Computed values

1. CaZnPtGe2 (I-4m2): DFT-PBEsol density of electronic states g(E) within roughly 0.4 eV on either side of the Fermi level 0.335 states/eV per atom
2. LaIrH6 (R-3m), Hf substituting for La, 1 in 4: vdW-DF (remark: doubtful: the moment doesn't fit the electron count, so bands are partly filled on this k-mesh) theoretical largest gap near EF 1.735 eV, theoretical gap between the highest occupied and lowest unoccupied levels 0.000 eV